According to r2SCAN on r2SCAN+rVV10 geometries, an S atom (bonded to H and C, and to Zn of the surface) of intact adsorbed EtSH on ZnO(10-10) (wurtzite, clean surface) (surface coverage 0.75 nm⁻²) (remark: at best metastable, as a reacted form is lower) has a ground-state QTAIM charge of S of -0.01 e, a Q_Bader of S (final state, incl. core-hole charge) of -0.03 e and a number of electrons gained by the adsorbate on core-hole formation from Bader analysis, which overestimates the charge transfer of 0.25.
According to r2SCAN, S on As's site next to a vacancy of Ga in zinc-blende GaAs [F-43m] (charge -2, atom: S with 3 Ga at 2.37 Å, part of the defect) has a S Bader charge q (ground state) of -0.83 e.
At the r2SCAN level, one sulfur atom introduced into the amorphous Ti35Al15N50 structure (in one cell, at the highest saddle of the easiest endless path, with nearby atoms Ti 2.33, Ti 2.41, Ti 2.43, Ti 2.60, N 2.61, N 2.66, Ti 2.96 Å away) (remark: a learned potential made the glass) shows a q_Bader(S) of -1.04 e, an approximate partial atomic volume of sulfur of 10.3 Å3 and a largest displacement magnitude among host atoms (on N) of 2.14 angstrom.